Computed values

β-Si3N4 (0001) with surface densities of 6.0 nm⁻² for OH and 6.0 nm⁻² for NH, Ta atom (bonded to 5 Cl, and to O of the surface) of intact adsorbed TaCl5, coverage 0.67 per nm²
functional: r2SCAN ΔSCF on r2SCAN+rVV10 geometries
remark: not checked against measurements; the surface is metastable, as it has a lower form; a bond of the surface opens; less sure for a transition metal in a compound
initial-state contribution to the Ta 4f7/2 core-level shift relative to Ta bonded to 5 Cl in gas-phase TaCl5: -0.47 eV